## Ti interstitial in a-AlN, charge state +1, ground-state site in each structural model, averaged over models
r²SCAN results
remark: a learned potential made the glass; an electronic state is unsure
Bader charge of Ti: 1.67 e
net spin moment: 1 μ_B